Calculated properties

r2SCAN+D4 gives a neutral missing indium atom (site 6 of 6) in monoclinic In₃N₂As (Cm) (36-atom simulation cell) a D(E) averaged from about 0.4 eV below to about 0.4 eV above EF of 0.105 states/eV per atom.
r²SCAN gives arsenic replacing silicon in tetragonal Mg₂LaSi₂ (I4/mmm) (6.25% As doping) a D(E) averaged from about 0.4 eV below to about 0.4 eV above EF of 0.391 states/eV per atom.
r2SCAN+D4 gives neutral indium on the tellurium site (site 2 of 3) in monoclinic Ba₂InTe₄ (P2₁/m) (28-atom simulation cell) (remark: doubtful) a D(E) averaged from about 0.4 eV below to about 0.4 eV above EF of 0.172 states/eV per atom.
GAM gives neutral oxygen in an interstitial position in orthorhombic Ta₅WMo₆ (Immm) (24-atom simulation cell) a D(E) averaged from about 0.4 eV below to about 0.4 eV above EF of 0.552 states/eV per atom.
r2SCAN+D4 predicts that a neutral missing strontium atom in cubic SrAu₄Sb (F-43m) (24-atom simulation cell) has a D(E) averaged from about 0.4 eV below to about 0.4 eV above EF of 0.366 states/eV per atom.
rev-vdW-DF2 predicts that tetragonal La₂RhBi₄ (P-4m2) has a D(E) averaged from about 0.4 eV below to about 0.4 eV above EF of 0.737 states/eV per atom.
HSE06 predicts that trigonal Pt₇Cu₂ (P-31m) has a D(E) averaged from about 0.4 eV below to about 0.4 eV above EF of 0.662 states/eV per atom.
PBEsol gives tetragonal Ru₄Co₅ (I4/mmm) a D(E) averaged from about 0.4 eV below to about 0.4 eV above EF of 1.377 states/eV per atom, a spin polarization around the Fermi energy of -2.40 % and a highest spin moment of any atom of 0.771 μB.
TM gives neutral nitrogen in an interstitial position in tetragonal SrRh₂Ga₂ (I4/mmm) (25-atom simulation cell) a D(E) averaged from about 0.4 eV below to about 0.4 eV above EF of 0.266 states/eV per atom.
HSE06 predicts that nickel replacing aluminum in cubic MoAl₁₂ (Im-3) (2.08% Ni doping) has a D(E) averaged from about 0.4 eV below to about 0.4 eV above EF of 0.330 states/eV per atom.
MS-PBEl predicts that iron replacing aluminum (next to 6 Al and 6 Nb) in tetragonal Nb₃Al₅ (P4/mmm) (substitution level 1/20) has a D(E) averaged from about 0.4 eV below to about 0.4 eV above EF of 0.426 states/eV per atom, a spin polarization around the Fermi energy of -7.30 % and a highest spin moment of any atom of 2.424 μB.
PBEsol gives triclinic Ru₃Pt₃Ag₄Cu₄ (P-1) a D(E) averaged from about 0.4 eV below to about 0.4 eV above EF of 0.754 states/eV per atom and an enthalpy of mixing ΔH_mix from the C2/m end members Pt₃Ag₂Cu₂ and Ru₃Ag₂Cu₂ of 7.144 meV/atom.
LDA gives orthorhombic MoPt₂Si₃ (Pmc2₁) a D(E) averaged from about 0.4 eV below to about 0.4 eV above EF of 0.229 states/eV per atom.
PBEsol gives tetragonal HfNbNi₂Si₄ (P4mm) a D(E) averaged from about 0.4 eV below to about 0.4 eV above EF of 0.591 states/eV per atom.
TM gives chlorine replacing carbon in Nb₂GaC MAX phase (P6₃/mmc) (substitution level 1/8) a D(E) averaged from about 0.4 eV below to about 0.4 eV above EF of 0.475 states/eV per atom.
r2SCAN+rVV10 gives a neutral missing nickel atom (site 2 of 4) in tetragonal CoPd₂Ni₉ (P4/mmm) (48-atom simulation cell) a D(E) averaged from about 0.4 eV below to about 0.4 eV above EF of 1.095 states/eV per atom, a spin polarization around the Fermi energy of -73.58 % and a highest spin moment of any atom of 2.115 μB.
HSE06 gives strontium replacing zirconium in WC-type ZrTe (substitution level 1/18) a D(E) averaged from about 0.4 eV below to about 0.4 eV above EF of 0.280 states/eV per atom.
r²SCAN predicts that orthorhombic Ta₇Mo (Pmmm) has a D(E) averaged from about 0.4 eV below to about 0.4 eV above EF of 1.111 states/eV per atom.
PBEsol predicts that the neutral nitrogen self-interstitial in cubic ScZr₆N₈ (Fm-3m) (30-atom simulation cell) has a D(E) averaged from about 0.4 eV below to about 0.4 eV above EF of 0.203 states/eV per atom.
PBEsol predicts that As substituting for Si (site 1 of 5) in VCo2NiSi5 (P3m1) (1 in 20) has a D(E) averaged from about 0.4 eV below to about 0.4 eV above EF of 0.293 states/eV per atom.
r²SCAN predicts that aluminum replacing germanium in trigonal Zr₃Fe₃NiGe₂ (P31m) (substitution level 1/6) has a D(E) averaged from about 0.4 eV below to about 0.4 eV above EF of 0.664 states/eV per atom, a spin polarization around the Fermi energy of -26.65 %, a total spin magnetic moment of the cell of 21.8 μB and a highest spin moment of any atom of 2.874 μB.
HSE06 gives tungsten replacing hafnium (13-fold site) in tetragonal Hf₅Te₄ (I4/m) (substitution level 1/15) a D(E) averaged from about 0.4 eV below to about 0.4 eV above EF of 0.408 states/eV per atom.
HSE12 predicts that aluminum replacing tin (5-fold site) in orthorhombic Sr₂Rh₄ZnSn₃ (C222) (substitution level 1/9) has a D(E) averaged from about 0.4 eV below to about 0.4 eV above EF of 0.307 states/eV per atom.
PBEsol predicts that bismuth replacing tin in trigonal Ta₆CoSn₂ (P31m) (substitution level 1/6) has a D(E) averaged from about 0.4 eV below to about 0.4 eV above EF of 0.685 states/eV per atom.